At the AM05 level, As substituting for Te in Mg2SiTe4 in I-42m (1 in 20) shows a net spin magnetization integrated over the cell of 1 Bohr magnetons and a largest atomic spin magnetic moment of 0.322 Bohr magnetons.
At the r2SCAN50 level, P replacing O (P_O) (3-fold site) in GdNbO4 in C2/c (substitution level 1/16) (remark: doubtful: the run may have ended in a false, metastable or unconverged electronic or spin state) shows a net spin magnetization integrated over the cell of 29 Bohr magnetons.
According to r2SCAN+rVV10, Ru replacing Rh (Ru_Rh) in ScZnRhO4 in Imma (substitution level 1/4) has a net spin magnetization integrated over the cell of 1 Bohr magnetons and a largest atomic spin magnetic moment of 0.720 Bohr magnetons.
At the DFT (r2SCAN) level, a neutral Ti vacancy (site 1 of 3) in Rb2Ti6O13 in C2/m (42-atom cell) shows a net spin magnetization integrated over the cell of 2 Bohr magnetons and a largest atomic spin magnetic moment of 0.680 Bohr magnetons.
According to r2SCAN+rVV10, a neutral vacancy on the As sublattice (V_As) in AgNi2AsO6 in R3 (cell size N_atoms = 40) has a net spin magnetization integrated over the cell of 9 Bohr magnetons and a largest atomic spin magnetic moment of 1.605 Bohr magnetons.
At the DFT (PBEsol) level, Co replacing Au (Co_Au) in LaAuO3 in P2_1/m (substitution level 1/6) shows a net spin magnetization integrated over the cell of 2 Bohr magnetons and a largest atomic spin magnetic moment of 1.548 Bohr magnetons.
According to PBEsol+U, Br substituting for S (site 2 of 2) in MgCu2SiS3Se in Cm (1 in 12) has a net spin magnetization integrated over the cell of 0.998 Bohr magnetons and a largest atomic spin magnetic moment of 0.231 Bohr magnetons.
According to r2SCAN+rVV10, In replacing Sn (In_Sn) in Mg2SnGeN4 in Pmn2_1 (substitution level 1/4) has a net spin magnetization integrated over the cell of 1 Bohr magnetons and a largest atomic spin magnetic moment of 0.181 Bohr magnetons.
According to r2SCAN+rVV10, Nb replacing Zn (Nb_Zn) in trirutile ZnTa2O6 (substitution level 1/4) has a net spin magnetization integrated over the cell of 2.906 Bohr magnetons and a largest atomic spin magnetic moment of 1.129 Bohr magnetons.
At the DFT (PBEsol) level, a neutral vacancy on the Ta sublattice (V_Ta) in Ba2FeTaO6 in Fm-3m (cell size N_atoms = 40) (remark: not the ground state; doubtful: the moment doesn't fit the electron count, so bands are partly filled on this k-mesh) shows a net spin magnetization integrated over the cell of 14.33 Bohr magnetons and a largest atomic spin magnetic moment of 3.185 Bohr magnetons.
According to DFT (PBEsol), a neutral Ba vacancy (site 2 of 3) in Ba3MgTaNbO9 in P3m1 (30-atom cell) has a net spin magnetization integrated over the cell of 1.95 Bohr magnetons and a largest atomic spin magnetic moment of 0.234 Bohr magnetons.
According to DFT (PBEsol), As replacing Se (As_Se) (site 1 of 5) in a sheet of Ga8Te3Se5 (6.67% As substitution) has a net spin magnetization integrated over the cell of 1 Bohr magnetons and a largest atomic spin magnetic moment of 0.197 Bohr magnetons.
At the DFT (PBEsol) level, a neutral Hg-on-S antisite (site 1 of 4) in Cd6HgS4Se3 in R3m (42-atom cell) (remark: doubtful) shows a net spin magnetization integrated over the cell of 0.222 Bohr magnetons and a largest atomic spin magnetic moment of 0.023 Bohr magnetons.
According to r2SCAN+rVV10, Pd replacing Fe (Pd_Fe) (8-fold site) in Fe3Al2Si3 in P-1 (substitution level 1/12) has a net spin magnetization integrated over the cell of 2 Bohr magnetons and a largest atomic spin magnetic moment of 0.940 Bohr magnetons.
At the hybrid DFT (HSE06) level, a neutral vacancy on the Zr sublattice (V_Zr) (site 2 of 2) in Zr2Ti2CrN5 in R3m (cell size N_atoms = 40) (remark: doubtful) shows a net spin magnetization integrated over the cell of 11.07 Bohr magnetons.
According to DFT (r2SCAN), Li replacing In (Li_In) in InGaZnO4 in R3m (substitution level 1/4) has a net spin magnetization integrated over the cell of 2 Bohr magnetons and a largest atomic spin magnetic moment of 0.553 Bohr magnetons.
According to DFT (PBEsol), a neutral Fr vacancy (7-fold site) in Fr2Se3 in Cc (30-atom cell) (remark: doubtful) has a net spin magnetization integrated over the cell of 0.499 Bohr magnetons and a largest atomic spin magnetic moment of 0.085 Bohr magnetons.
According to DFT (LDA), N substituting for O (3-fold site) in CaH2PbO2Br2 in Cm (1 in 8) has a net spin magnetization integrated over the cell of 1 Bohr magnetons and a largest atomic spin magnetic moment of 0.493 Bohr magnetons.
According to PBEsol+U, a neutral vacancy on the O sublattice (V_O) (site 1 of 2) in Mg5NiO6 in C2/m (cell size N_atoms = 36) has a net spin magnetization integrated over the cell of 6 Bohr magnetons and a largest atomic spin magnetic moment of 1.694 Bohr magnetons.
According to SOGGA11, Bi replacing Cu (Bi_Cu) in CuMnBr6 in C2/m (substitution level 1/4) has a net spin magnetization integrated over the cell of 13.58 Bohr magnetons and a largest atomic spin magnetic moment of 2.951 Bohr magnetons.
According to DFT (LDA), As substituting for Se (site 2 of 2) in Ca2MgSe3 in Immm (1 in 15) (remark: doubtful: the moment doesn't fit the electron count, so bands are partly filled on this k-mesh) has a net spin magnetization integrated over the cell of 0.850 Bohr magnetons and a largest atomic spin magnetic moment of 0.215 Bohr magnetons.
According to DFT (PBEsol), the neutral O self-interstitial (O_i) in Rb4IrO4 in I4/m (cell size N_atoms = 36) (remark: not the ground state) has a net spin magnetization integrated over the cell of 12 Bohr magnetons and a largest atomic spin magnetic moment of 1.290 Bohr magnetons.
According to DFT (r2SCAN), P replacing O (P_O) (2-fold site) in α-UO3 in P-3m1 (substitution level 1/27) has a net spin magnetization integrated over the cell of 1 Bohr magnetons and a largest atomic spin magnetic moment of 0.400 Bohr magnetons.
At the DFT (LDA) level, P replacing Se (P_Se) (6-fold site) in a sheet of Bi2Se2Te (substitution level 1/14) (remark: doubtful) shows a net spin magnetization integrated over the cell of 0.001 Bohr magnetons and a largest atomic spin magnetic moment of 0.000 Bohr magnetons.
At the rVV10 level, Pt replacing Mo (Pt_Mo) in MoO3-II in P2_1/m (25% Pt substitution) (remark: doubtful: the moment doesn't fit the electron count, so bands are partly filled on this k-mesh) shows a net spin magnetization integrated over the cell of 1.68 Bohr magnetons and a largest atomic spin magnetic moment of 0.833 Bohr magnetons.
According to DFT (LDA), H replacing O (H_O) (site 1 of 2) in Rh2O3(II)-type Al2O3 (substitution level 1/24) has a net spin magnetization integrated over the cell of 0.999 Bohr magnetons and a largest atomic spin magnetic moment of 0.084 Bohr magnetons.
At the DFT (PBEsol) level, Pb replacing In (Pb_In) (site 3 of 3) in In6AlPSb6 in P1 (substitution level 1/12) (remark: doubtful) shows a net spin magnetization integrated over the cell of 0.419 Bohr magnetons and a largest atomic spin magnetic moment of 0.032 Bohr magnetons.
At the DFT (LDA) level, Pt replacing Rh (Pt_Rh) in Rb2K2RhO4 in C2/m (substitution level 1/4) shows a net spin magnetization integrated over the cell of 8.967 Bohr magnetons and a largest atomic spin magnetic moment of 1.493 Bohr magnetons.
At the PBEsol+SOC level, Au substituting for Co (site 1 of 5) in Fe3Co5 in P3m1 (20% Au) (remark: doubtful) shows a net spin magnetization integrated over the cell of 14.38 Bohr magnetons.
At the DFT (PBEsol) level, a neutral Cd vacancy (site 1 of 6) in Cd3ZnS4 in P3m1 (48-atom cell) (remark: doubtful: the moment doesn't fit the electron count, so bands are partly filled on this k-mesh) shows a net spin magnetization integrated over the cell of 0.658 Bohr magnetons and a largest atomic spin magnetic moment of 0.103 Bohr magnetons.
At the DFT (r2SCAN) level, the neutral Cu interstitial (Cu_i) in BaRuSbO6 in P312 (cell size N_atoms = 27) shows a net spin magnetization integrated over the cell of 8 Bohr magnetons and a largest atomic spin magnetic moment of 1.675 Bohr magnetons.
At the r2SCAN+rVV10 level, Li substituting for Si (site 1 of 3) in 6H-SiC in P63mc (1 in 24) (remark: doubtful: the moment doesn't fit the electron count, so bands are partly filled on this k-mesh) shows a net spin magnetization integrated over the cell of 1.877 Bohr magnetons and a largest atomic spin magnetic moment of 0.365 Bohr magnetons.